{"compound": "PtCuSb", "space_group": "F-43m", "method": "r²SCAN", "crystallographic density Dx [g cm⁻³]": 11.16, "decomposition energy (negative if stable) [meV atom⁻¹]": 101, "total DOS at the Fermi energy [per eV per atom]": 0.44}
{"compound": "RhYGeH", "space_group": "P4/nmm", "method": "anisotropic Eliashberg theory in PBEsol", "anisotropic Eliashberg Tc [K]": 0.8}
{"compound": "PdRbH3", "space_group": "Pm-3m", "method": "a learned potential, which relaxed it where DFT didn't", "V (MLIP-relaxed) [Å^3/atom]": 11.36, "energy of formation from structural optimisation using only a machine-learning force field [eV per atom]": -0.034, "energy above hull after MLIP-only relaxation [meV atom⁻¹]": 189}
{"compound": "SrBaNH", "space_group": "P3m1", "method": "r²SCAN+rVV10", "calculated E_gap [eV]": 1.90}
{"compound": "K4S3Cl2", "space_group": "Pmc21", "method": "r²SCAN+rVV10", "enthalpy of formation [eV per atom]": -1.54}
{"compound": "Li6SiAs", "space_group": "P4/mmm", "method": "GGA-PBEsol", "electron-phonon resistivity at 300 K along the direction of highest conductivity [uOhm cm]": 17.47, "resistivity anisotropy ρ_max/ρ_min": 1.56, "electron-phonon resistivity at 77 K in the Ziman approximation [uOhm cm]": 2.35, "temperature coefficient of the phonon-limited resistivity at 300 K [% per K]": 0.40, "τ_Drude(300 K) [fs]": 16.2, "plasma frequency (PBEsol) [eV]": 3.90}
{"compound": "Ta2CSb2", "space_group": "P-3m1", "method": "r²SCAN+rVV10", "total magnetic moment per atom [μB per atom]": 0.00}
{"compound": "Bi2Se3", "space_group": "Fddd", "method": "HSE06", "calculated minimum direct energy gap [eV]": 1.06, "calculated SOC-corrected band gap [eV]": 0.61, "observed": "Bi2Se3 (tetradymite type, R-3m): band gap 0.28 eV; Bi2Se3 (tetradymite, R-3m): band gap 0.27 eV (298 K)"}
{"compound": "Sc2N", "space_group": "R-3m", "method": "r²SCAN", "enthalpy of formation [eV per atom]": -1.40}
{"compound": "MgCN2 (magnesium cyanamide)", "space_group": "R-3m", "method": "r²SCAN", "calculated minimum direct energy gap [eV]": 5.19}
{"compound": "GaAlSnSb2", "space_group": "Pnma", "method": "HSE06+D3", "calculated minimum direct energy gap [eV]": 1.08, "crystallographic density Dx [g cm⁻³]": 5.26, "decomposition energy (negative if stable) [meV atom⁻¹]": 25}
{"compound": "PbAgCl3", "space_group": "R3c", "method": "r²SCAN", "ε∞": 4.11}
{"compound": "PbCl2-type barium bromide chloride", "method": "r²SCAN", "crystallographic density Dx [g cm⁻³]": 4.43, "decomposition energy (negative if stable) [meV atom⁻¹]": -18, "cohesive energy [eV per atom]": 4.34, "observed": "BaBrCl (Pnma): density 4.5 g/cm³ (Eu-doped)"}
{"compound": "GaPdLu", "space_group": "Pnma", "method": "r²SCAN", "enthalpy of formation [eV per atom]": -0.92}
{"compound": "rhombohedral germanium selenide", "method": "derived from perturbation theory for the dielectric response (r²SCAN)", "highest principal index of refraction": 5.07, "average Ge BEC [e]": 3.98}
{"compound": "AcLuS3", "space_group": "Pnma", "method": "GGA-PBEsol", "atomic volume [Å^3/atom]": 22.9}